Calculated properties

According to PET-MAD-S 1.6 (machine-learned potential), TiMgGa (space group P6_3/mmc) has a volume of 17 Å³/atom.